Simulation summary

[r2SCAN+SOC] CrNi6Rh2 in C2/m, monoclinic: orbital moments (spins along [3 0 −1], Cr) = 0.012 μB, orbital moments (spins along [3 0 −1], Rh) = 0.049 μB, orbital moments (spins along b, Cr) = 0.005 μB, orbital moments (spins along b, Rh) = 0.048 μB
[r2SCAN+SOC] LaTeCl in P4/nmm, tetragonal (remark: The undoped crystal's own electrons and holes change the coefficient by 10 μV/K or more up to 10¹⁹ per cm³ at 900 K, and the second set's often at heavier doping and lower temperature too. Those values hang on the gap, and on giving electrons and holes the same relaxation time. r2SCAN usually makes a gap too narrow. HSE06 gives these bands a gap of 0.89 eV): undoped Seebeck coefficient (300 K) = -306 μV/K
[DFT-r2SCAN] RaFeAsO in P4/nmm: spin polarisation of current = -10 %
[r2SCAN+SOC] Cs2MnSnBr6 in Fm-3m, cubic: orbital moments (spins along [1 1 −1], Mn) = 0.015 μB, orbital moments (spins along [1 −1 0], Mn) = 0.015 μB
[DFT-r2SCAN] La2AlGe in P2_1/m, monoclinic: quadrupole coupling size (Ge) = 13.7 MHz, highest NQR line (Ge) = 2.24 MHz
[DFT-r2SCAN] Sr2IrPd3Ga4 in P-4m2, tetragonal: quadrupole coupling size (Ir) = 237 MHz, highest NQR line (Ir) = 118 MHz
[DFT-r2SCAN] AgAl5S8 in F-43m, cubic (remark: signs depend on the cell's orientation): ions' part of the Pockels coefficient (r41) = 0.23 pm/V
[HSE06+SOC] BaBiAlS4 in P2_1/m, monoclinic, n-type carriers: highest power factor over relaxation time (900 K) = 19 ×10¹⁰ W/(m K² s)
[HSE06+SOC] BaAuTeF in P4/nmm, tetragonal: undoped conductivity over relaxation time (600 K) = 1.4e-05 ×10¹⁸ per Ω m s
[DFT-HSE06] YSc2In3Se6 in C2/m, monoclinic, Zr dopant on an Y site: transition level above valence band (+1/0) = 0.38 eV, transition level below conduction band (+1/0) = 0.35 eV, transition level above valence band (0/-1) = 0.69 eV, transition level below conduction band (0/-1) = 0.03 eV
[DFT-HSE06] Cs2Ce2YS6 in C2/m, monoclinic: sizes of the largest moments within atomic spheres (Ce) = 0.99 μB
[DFT-r2SCAN] alpha-diplatinum silicide, dilute C dopant on a Si site: heat of solution at saturation = 3.51 eV, change of volume = -2.7 Å³ per solute atom
[r2SCAN with HSE06 band edges] bismuth tantalate (BiTaO4) in Pnna, orthorhombic, Ta vacancy defect: unpaired electrons (charge +3) = 2
[DFT-r2SCAN] Sr3Sc2IrO9 in P-3m1: quadrupole coupling size (Ir) = 15.6 MHz, highest NQR line (Ir) = 8.54 MHz
[r2SCAN+rVV10] Tl6MoBr12 in P-1, triclinic: sizes of spin moments (with spin-orbit coupling, Mo) = 1.33 μB
[DFT-r2SCAN] Ti4AuSiC2 in P-6m2, hexagonal: field gradient Vzz (Au) = -34.7 ×10²¹ V/m², field gradient's asymmetry (Au) = 0.00, quadrupole coupling size (Au) = 458 MHz, highest NQR line (Au) = 229 MHz
[DFT-r2SCAN] La2FeIrSi4 in Amm2, orthorhombic: field gradient's asymmetry (Fe) = 0.36, field gradient Vzz (Ir) = 1.84 ×10²¹ V/m², field gradient's asymmetry (Ir) = 0.71, quadrupole coupling size (Ir) = 36.4 MHz, highest NQR line (Ir) = 19.6 MHz
[DFT-r2SCAN] Zr2IrAu in Amm2, 197Au Mössbauer spectrum: quadrupole splitting (Au) = 3.56 mm/s, field gradient Vzz (Au) = 33.5 ×10²¹ V/m², field gradient's asymmetry (Au) = 0.15
[r2SCAN+SOC] Na2GaMoF8 in Cmmm, orthorhombic: orbital moments (spins along b, Mo) = -0.080 μB, orbital moments (spins along a, Mo) = -0.074 μB
[DFT-r2SCAN] Ni3Au2Ga2 in R-3m, rhombohedral, Au-197 Moessbauer spectrometry: quadrupole splitting (Au) = -1.02 mm/s, field gradient Vzz (Au) = -9.58 ×10²¹ V/m², field gradient's asymmetry (Au) = 0.00
[GW (G₀W₀@r2SCAN)] orthorhombic cadmium orthostannate: computed band gap = 2.3 eV
[DFT-r2SCAN] Mg3PtAu in Fmmm, orthorhombic, Au-197 Moessbauer spectrometry: quadrupole splitting (Au) = -2.42 mm/s, field gradient Vzz (Au) = -22.6 ×10²¹ V/m², field gradient's asymmetry (Au) = 0.23
[DFT-r2SCAN] ZnAlON in Pca2_1, orthorhombic: hole polaron mass = 3.1 m_e
[r2SCAN with HSE06's shift] amorphous Ge30In19Te36S15 (remark: a learned potential made the glass; this method failed a lab check: Tauc gap, between like materials): computed Tauc gap = 0.437 eV